Calculated properties

| Compound | Space group | System | Functional | Result | expt. |
|---|---|---|---|---|---|
| WGeSi | C2/m | (001) slab, 6.0 Å film | PBEsol | surface energy γ 1.7 J m⁻² | - |
| ordered W0.5Mo0.5C | P-6m2 | (11-20) slab, 8.7 Å film | r²SCAN | electronic density of states near the Fermi level (within about 0.2 eV) 0.402 states/eV per atom | - |
| intermetallic FeAl6 | Cmcm | - | PBEsol+U | electronic density of states near the Fermi level (within about 0.4 eV) 0.331 states/eV per atom | - |
| Ti3Mo3C2P4 | P-3m1 | P_C^0 defect, 48-atom cell | r²SCAN | mean radial displacement of the defect's first coordination shell (positive outward) 0.140 Å; displacement d_max of the most displaced host atom 0.157 Å | - |
| ordered AlP0.5As0.5 | R3m | Te_As defect, 1 in 7 | PBE | cell length a 3.985 Å; cell length c 19.62 Å; ⟨dNN⟩ (dopant site, 4-fold coordination) 2.691 Å; relative change in volume per atom 1.191 % | - |
| gallium nitride (GaN) | - | - | PBE | calculated band gap 1.7 eV | band gap = 3.4 eV (wurtzite, at Γ) |
| CrAsBr | R3m | C_i^0 defect, 24-atom cell, from the pure elements | PET-OMat-S (machine-learned potential) | defect formation enthalpy ΔHf 1.5 eV | - |
| Al | - | (0001) film, about 12 Å thick, with In for the outermost Al | PBEsol | electronic density of states near the Fermi level (within about 0.2 eV) 0.471 states/eV per atom | - |
| intermetallic TiWAl | Fmm2 | - | PET-OMat-S (machine-learned potential) | G_Hill 71.61 GPa; E_VRH 186.2 GPa | - |
| intermetallic AuCu2Sn | Ama2 | (100) slab, 8.7 Å film | PBEsol | mean nearest-neighbour distance 2.623 Å; slab thickness between the outermost nuclei 6.879 Å; shortest interatomic distance d_min 2.534 Å | - |
| intermetallic NiPt2Fe3 | C2/m | - | PBE | electronic density of states near the Fermi level (within about 0.4 eV) 0.967 states/eV per atom; spin polarisation near the Fermi level -54.04 %; largest local spin magnetic moment μ_spin 2.845 μB; energy relative to the composition-weighted average of NiFe and PtFe in their R-3m forms -7.058 meV atom⁻¹ | - |
| SrSiN2 | P21/c | neutral N vacancy (3-fold site), 32-atom cell | PBEsol | net spin magnetization integrated over the cell 0.999 μB; largest local spin magnetic moment μ_spin 0.049 μB | - |